{"compound": "Fm-3m YB12(100) on Fd-3m C(100)", "method": "r2SCAN+rVV10 with HSE06 band edges", "remark": "this method failed a lab check: a barrier's change between two metals on one substrate", "electron barrier [eV]": 4.44, "hole barrier [eV]": 0.866}
{"compound": "ScS(100) (Fm3̄m)/SrO(100) (Fm3̄m), lattice match 2", "method": "r2SCAN+rVV10 with HSE06 band edges", "remark": "this method failed a lab check: a barrier's change between two metals on one substrate", "electron barrier [eV]": 1.06, "hole barrier [eV]": 3.71}
{"compound": "Sn deposited on Si(111)", "method": "r2SCAN with HSE06 band edges", "electron barrier [eV]": 0.683, "hole barrier [eV]": 0.436, "observed": "Sn on Si: Schottky barrier for electrons = 0.58 eV (100 to 200 K, n-type, polycrystalline contact, (111) and (100) faces, C-V)"}
{"compound": "Im-3m Nb(110) on Fm-3m LiF(100)", "method": "r2SCAN+rVV10 with HSE06 band edges", "remark": "this method failed a lab check: a barrier's change between two metals on one substrate", "electron barrier [eV]": 4.91, "hole barrier [eV]": 6.94}
{"compound": "I4/mmm In(110) on Fm-3m SrO(100), fit 2", "method": "r2SCAN+rVV10 with HSE06 band edges", "remark": "this method failed a lab check: a barrier's change between two metals on one substrate", "electron barrier [eV]": 1.63, "hole barrier [eV]": 3.15}
{"compound": "ScB₂(0001) (P6/mmm)/ZrO₂(110) (P2₁/c)", "method": "r2SCAN+rVV10 with HSE06 band edges", "remark": "this method failed a lab check: a barrier's change between two metals on one substrate", "electron barrier [eV]": 0.664, "hole barrier [eV]": 4.54}
{"compound": "PtSi on Si(111)", "method": "r2SCAN with HSE06 band edges", "electron barrier [eV]": 0.648, "hole barrier [eV]": 0.471, "observed": "PtSi on Si: Schottky barrier for electrons = 0.87 eV (n-type, highest reported value), Schottky barrier for holes = 0.24 eV (p-type)"}
{"compound": "monolayer PdSe2 on RuAl(110)", "method": "r2SCAN+rVV10 with HSE06 band edges", "remark": "the sheet didn't stay whole; this method failed a lab check: a barrier's change between two contacts, against spectra", "electron barrier [eV]": 0.879, "hole barrier [eV]": 1.37}
{"compound": "Fm-3m LaTe(100) on Ia-3 Sc2O3(100)", "method": "r2SCAN+rVV10 with HSE06 band edges", "remark": "this method failed a lab check: a barrier's change between two metals on one substrate", "electron barrier [eV]": 0.651, "hole barrier [eV]": 5.03}
{"compound": "P63/mmc Tm(0001) on P63mc AlN(10-10), fit 3", "method": "r2SCAN+rVV10 with HSE06 band edges", "remark": "this method failed a lab check: a barrier's change between two metals on one substrate; 4f levels left out", "electron barrier [eV]": 2.09, "hole barrier [eV]": 3.55}
{"compound": "Fe(110) (Im3̄m)/SrSnO₃(001) (Pnma), lattice match 2", "method": "r2SCAN+rVV10 with HSE06 band edges", "remark": "this method failed a lab check: a barrier's change between two metals on one substrate", "electron barrier [eV]": -0.0833, "hole barrier [eV]": 3.66}
{"compound": "PtSi deposited on ZnS(001)", "method": "r2SCAN with HSE06 band edges", "remark": "this method failed a lab check: a barrier's change between two contacts on one III–V crystal; this method failed a lab check: a barrier's change between two nitrides or other such compounds on Si or Ge", "electron barrier [eV]": 1.68, "hole barrier [eV]": 1.68}
{"compound": "ZrGe₂ deposited on Si(001)", "method": "r2SCAN with HSE06 band edges", "electron barrier [eV]": 0.372, "hole barrier [eV]": 0.747}
{"compound": "Sc deposited on ZnS(110)", "method": "r2SCAN with HSE06 band edges", "remark": "this method failed a lab check: a barrier's change between two contacts on one III–V crystal; this method failed a lab check: a barrier's change between two nitrides or other such compounds on Si or Ge", "electron barrier [eV]": 0.940, "hole barrier [eV]": 2.42}
{"compound": "Au(111) (Fm3̄m)/PbBr₂(100) (Pnma), lattice match 4", "method": "r2SCAN+rVV10 with HSE06 band edges", "remark": "this method failed a lab check: a barrier's change between two metals on one substrate", "electron barrier [eV]": 1.57, "hole barrier [eV]": 1.94}
{"compound": "Hf₃Te₂(001) (I4/mmm)/AlAs(100) (F4̄3m)", "method": "r2SCAN+rVV10 with HSE06 band edges", "remark": "this method failed a lab check: a barrier's change between two metals on one substrate", "electron barrier [eV]": 1.07, "hole barrier [eV]": 0.906}